a mean-field microkinetic model on r2SCAN+rVV10//rev-vdW-DF2 (worse than guessing on published processes) gives thermal ALD of Ti5Si3 on Si/Ti-terminated Ti5Si3(0001) from TiCpCl3, then Si3H8 (doses: 10 Pa for 2 s then 100 Pa for 10 s, with 5 s purges) (remark: this model missed its lab check; the model has no sink for the precursor's carbon, so any that stays limits growth; no growth of Ti5Si3; that may be false, as this functional puts deposition too far uphill; not yet steady) a net Si growth per cycle (200 °C) of 0.00 atoms/nm² and a net Ti growth per cycle (200 °C) of 0.00 atoms/nm².

PBEsol (partly with r2SCAN force constants) + T-matrix gives a substitutional beryllium atom in germanium-I (charge -2) (remark: not checked against measurements; from a small supercell, whose images affect the defect strongly; the host's gap nearly or wholly closes in this functional) a lowest resonant phonon-scattering frequency (sharp or broad, from the scattering phase shifts) of 3.3 THz.

r2SCAN+rVV10 with HSE06 band edges gives tellurium on the selenium site in cristobalite-like germanium diselenide (I-42d) (remark: may be too deep) a zero phonon line (hole capture at charge -2) of 1.82 eV, a relaxation energy (hole capture at charge -2) of 0.57 eV, a mean phonon energy (hole capture at charge -2) of 14 meV, a lower bound on the Huang Rhys factor (hole capture at charge -2) of 39.5, a classical barrier to nonradiative capture (hole capture at charge -2) of 0.69 eV and an emission width at 300 K (hole capture at charge -2) of 0.41 eV.

harmonic transition-state theory on optB88-vdW//rev-vdW-DF2 predicts that the decomposition of surface-bound SiHCl3 to surface-bound SiCl3 and H on Si-terminated CoSi2(111) bearing a Cp precoverage of 4.0 per nm² (1.49 nm² cell) (remark: the same calculation in rev-vdW-DF2 missed its lab check on clean surfaces' barriers; the layer has a lower arrangement that the search missed; the barrier may be too low, as DFT didn't follow the whole path; may be too fast, as any rise to the separated fragments isn't counted) has a log10 of the forward rate constant in s⁻¹ (200 °C) of -2.2, a log10 of the forward rate constant in s⁻¹ (300 °C) of 0.4, a log10 of the forward rate constant in s⁻¹ (400 °C) of 2.3 and a log10 of the reaction probability per collision from the gas (300 °C, if the layer doesn't block it) of -10.7.

HSE06 on r2SCAN geometries predicts that an In atom (neighbours O at 2.06, 2.07, 2.12, 2.16 and 2.17 Å; nearest metal In at 3.14 Å; 4.66 Å from the defect) at an O vacancy holding one H (charge 0; as H on metal; the missing O was bonded to 3 In and 1 Ga; nearest metals Ga at 1.8 Å, In at 2.3 Å, In at 2.5 Å, In at 2.8 Å and In at 3.5 Å) in amorphous In-Ga-Zn oxide (In:Ga:Zn = 10:1:1) (remark: a learned potential made the glass; it may ionize in a larger cell; this form is never the stable one in HSE06) has a net s spin on the atom (in its PAW sphere) of 0.004 electrons, a net p spin on the atom (in its PAW sphere) of 0.003 electrons and a net d spin on the atom (in its PAW sphere) of 0.001 electrons.

HSE06 on r2SCAN geometries predicts that an In atom (bonded to 5 O; 3.52 Å from the defect) at interstitial H (charge -1; as a hydroxyl; nearest metals Zn at 2.5 Å, Zn at 2.6 Å, Zn at 2.7 Å, Zn at 2.8 Å and Zn at 2.9 Å) in amorphous indium-zinc oxide (1:2 In:Zn) (remark: such values missed their lab check, which had only other elements; a learned potential made the glass; it may ionize in a larger cell; metals trap two of the electrons, and in HSE06 such forms are almost never as stable as charge +1; includes a lasting rearrangement of the glass) has a quadrupole coupling C_Q of ¹¹⁵In of 177 MHz.

r2SCAN+rVV10 predicts that an individual Cl atom on an uncovered ZrN(100) substrate (remark: the program warned about an electronic state) has a distance to the nearest Zr atom (at the easiest hop's saddle) of 2.81 Å, a height above the clean surface's outermost atom (at the easiest hop's saddle) of 2.30 Å, a Bader charge (at the easiest hop's saddle) of -0.79 e and a magnitude of its Hirshfeld spin moment (at the easiest hop's saddle) of 0.00 μB.

collision-limit rate theory on ωB97M-V//ωB97X-D3(BJ) predicts that the gas-phase reaction ZrF4 + H2O2 → Zr(OOH)F3 + HF (remark: this method missed its lab check on rates; no saddle was found, and the real rate may be far lower) has a log10 of an upper bound on the rate constant in cm³ molecule⁻¹ s⁻¹ (100 °C, high-pressure limit) of -13.4, a log10 of an upper bound on the rate constant in cm³ molecule⁻¹ s⁻¹ (200 °C, high-pressure limit) of -12.6, a log10 of an upper bound on the rate constant in cm³ molecule⁻¹ s⁻¹ (300 °C, high-pressure limit) of -12.0 and a log10 of an upper bound on the rate constant in cm³ molecule⁻¹ s⁻¹ (400 °C, high-pressure limit) of -11.5.

PBE0-D3(BJ) on r2SCAN+rVV10 geometries gives the reaction Si-H + HBr → Si-Br + H2 of one molecule with one Si-H bond in non-crystalline SiC hydrogenated to 42 at.% H (cell formula Si40C44H60) (at one 1.48 Å bond picked as typical, with the attacked Si bonded to 1 H and 3 C, and the leaving H to 1 Si) (remark: the same calculation in r2SCAN+rVV10 missed its lab check on reaction energies; the glass is a bond-switching model) a reaction energy (from the free gas and the empty glass, with the by-product removed to the gas, negative if favourable) of -0.45 eV.

r2SCAN meta-GGA gives an O atom (bonded to 3 In and 1 Zn; 2.80 Å from the defect) at an O vacancy holding one H (charge -1; as H on metal; the missing O was bonded to 3 In and 1 Zn; nearest metals In at 2.0 Å, In at 2.0 Å, Zn at 2.3 Å, In at 2.5 Å and In at 3.7 Å) in amorphous In-Ga-Zn-O (In:Ga:Zn = 5:1:3) (remark: such values missed their lab check; a learned potential made the glass; it may ionize in a larger cell; metals trap two of the electrons, and in HSE06 such forms are almost never as stable as charge +1) a quadrupole coupling C_Q of ¹⁷O of 2.97 MHz and a field-gradient asymmetry η of 0.38.

HSE06 on r2SCAN geometries gives an In atom (bonded to 5 O; 3.55 Å from the defect) at interstitial H (charge +1; as a hydroxyl; nearest metals Zn at 2.4 Å, In at 2.8 Å, In at 2.8 Å, In at 2.9 Å and In at 3.2 Å) in amorphous In-Zn oxide (In:Zn = 2:1) (remark: such values missed their lab check, which had only other elements; a learned potential made the glass) a quadrupole coupling C_Q of ¹¹⁵In of 118 MHz.

r2SCAN-D4//ωB97X-D3(BJ) predicts that the gas-phase protolysis Ir(CH2CHCHCH2)Cp + HCl → Ir(CH2CHCHCH2)Cl + CpH (remark: the same calculation in ωB97M-V missed its lab check on transition metals' reaction enthalpies) has a reaction enthalpy at 298 K of 94.5 kJ/mol.

RPBE on r2SCAN geometries gives Be on Ta's site in amorphous Ta50C25N25 (mean over sites) (remark: not checked against measurements; a learned potential made the glass) a substitution energy (against bulk Be and bulk Ta) of 1.11 eV.

r2SCAN meta-GGA gives a regular Si-O bond near the interface of HfSiO4 on Si(001) (0.1 Å into the Si from interface 1, the upper (001) face of Si against HfSiO4, total charge 0, reaction: Si-O + HF → Si-F + H-O) (remark: one path at one site in one model; not checked against measurements) an energy of the initial state relative to the neutral site alone and HF in the gas of -0.39 eV and an energy of the transition state relative to the neutral site alone and HF in the gas of 1.24 eV.

rev-vdW-DF2 predicts that the band of the antisymmetric deformation of CH3 bonded to Si (mixed with the antisymmetric deformation of CH3 bonded to Al; 4 modes per cell) at the reacting site after the step SiMe3* → SiMe2* + Me* (earlier: SiMe3(NMe2) dissociates at its bond to NMe2) on uncovered (111) face of aluminum (1.1 nm² cell) (remark: not checked against measurements; the product may have lower forms) has an infrared intensity (per cell, field normal to the surface) of 1.5 km/mol.

ωB97X-D3(BJ) predicts that the gas-phase reaction CoCp2 + C6H5OH → Co(OC6H5)Cp + CpH (second reactant: a molecular model of a phenolic hydroxyl; surface modeled: an oxidised carbon mask, or a resist) has a H-C distance (new bond in the second product) of 1.11 Å and a H-C Mayer bond order (new bond in the second product) of 0.92.